LaPt$_{2}$Ag$_{3}$ (P6/mmm), neutral missing La atom, 36-atom host supercell, chemical potentials taken from the elemental phases by vdW-DF-C09 (remark: doubtful: it includes the strain energy of another functional's geometry) => formation energy 5.84 eV
Ti$_{5}$Ir$_{6}$Zn (Immm), (001) surface, t$_{film}$ = 6.2 Å by optPBE-vdW => density of states within about 0.2 eV of the Fermi level 0.948 states/eV per atom
Cd$_{4}$Hg$_{2}$S$_{3}$Se$_{3}$ (Pmm2), P substituting for Se (site 1 of 3), 1 in every 6 substituted by PBEsol => substitution energy 1.99 eV
Pt$_{5}$PbSi (P4/mmm) by HSE06 => density of states within about 0.4 eV of the Fermi level 0.144 states/eV per atom
LaAg$_{2}$Sn$_{2}$ (I4/mmm), (100) surface, t$_{film}$ = 6.8 Å by PBEsol => work function 3.92 eV
Na$_{5}$HCl$_{2}$F$_{2}$ (C2/m) by HSE06 => calculated band gap 5.12 eV
Ti4SnC2P (P-6m2), Ta substituting for Ti (site 2 of 2), 1 in 16 by HSE06 => substitution energy 0.41 eV
Hg$_{3}$Zn$_{4}$S$_{7}$ (I$\bar{4}$m2), Te substituting for S (site 2 of 4), 1 in every 14 substituted by HSE06 (remark: doubtful: it includes the strain energy of another functional's geometry) => substitution energy 0.65 eV
AuSnBi (P3m1), (11-20) surface, 10.5 Å film by HSE06 => calculated band gap 0.00 eV
YGe$_{3}$ (Cmcm), (110) surface, t$_{film}$ = 7.8 Å by HSE06 => work function 3.19 eV
Ba$_{3}$Sn$_{2}$BiO$_{9}$ (P$\bar{3}$m1) by r2SCAN => lattice constant a 5.958 Å, lattice constant c 7.307 Å
VPt$_{3}$S$_{2}$Se$_{6}$, Rh substituting for Pt (site 3 of 3) in a sheet, Rh doping level: 11.1% by r²SCAN+rVV10 => calculated widest gap near the Fermi level 0.358 eV, calculated gap between filled and empty levels 0.000 eV
SrAgBi (P4/nmm) by HSE03 => calculated band gap 0.00 eV
WMo$_{3}$Se$_{6}$Te$_{2}$ (Pm), neutral W-on-Te antisite defect (next to 2 Mo and 1 W), 24-atom host supercell, chemical potentials taken from the elemental phases by rVV10 => formation energy 4.53 eV
AgInSe$_{2}$ (R$\bar{3}$m), Sc substituting for In, 1 in every 7 substituted by r2SCAN => substitution energy -3.05 eV
ScSn$_{2}$Ge (Cmcm) by r2SCAN => volume 23.4 Å³ per atom
Au$_{4}$Cu (C2/m) by LDA => density of states within about 0.4 eV of the Fermi level 0.283 states/eV per atom
In3Ga3Se4Te2 (Cm), sheet, 2 layers by r²SCAN+D3(BJ) => mean distance to the nearest neighbour 2.563 Å, height between the outermost atoms 14.17 Å, mean spacing of the layers 8.566 Å
LuBiO$_{4}$ (P2/c), (001) surface, t$_{film}$ = 8.1 Å by HISS => ionization potential 9.15 eV
Cu2C3S3 (P-1) by HSE06 => density of states within about 0.4 eV of the Fermi level 0.131 states/eV per atom
Rh$_{3}$Al$_{4}$ (R$\bar{3}$m) by HSE06 => density of states within about 0.2 eV of the Fermi level 0.399 states/eV per atom
HfZr2CN2 (I4/mmm), (110) surface, 6.9 Å film by MS-B86bl (remark: doubtful: it includes the strain energy of another functional's geometry) => surface energy 1.44 J/m²
Hf$_{2}$TaRu (P4/mmm), (110) surface, t$_{film}$ = 6.8 Å by HSE06 => work function 4.23 eV
BaS3 (Aea2), (100) surface, 6.8 Å film by HSE06 => mean distance to the nearest neighbour 2.319 Å, distance between the film's outermost nuclei 5.264 Å, shortest distance between two atoms 2.062 Å